| Compound | Theory | Result |
|---|---|---|
| NiSi2/Cd2SeTe(110) interface | r²SCAN | interface energy 1.02 J/m² |
| Cu/Os interface | r²SCAN | interface energy 1.27 J/m²; work of separation 3.51 J/m² |
| Zr on CdTe(001) | r²SCAN | interface energy -0.314 J/m² |
| Ru on AlGaSb2(110) | r²SCAN | interface energy 0.948 J/m² |
| Tm on BeTe(110) | r²SCAN | interface energy -2.35 J/m² |
| Mg/ZnSe(001) interface | r²SCAN | interface energy -1.50 J/m² |
| Ni2Si on InAs(001) | r²SCAN | interface energy 1.36 J/m² |
| Pt2Si/InAs(100) interface | r²SCAN | interface energy 0.925 J/m² |
| Hf3Si2/CdTe(001) interface | r²SCAN | interface energy 0.673 J/m² |
| Ho/AlAs(001) interface | r²SCAN | interface energy -2.11 J/m² |
| IrO2/GaP(110) interface | r²SCAN | interface energy -2.74 J/m² |
| NiSb/Ga2AsP(001) interface | r²SCAN | interface energy 0.927 J/m² |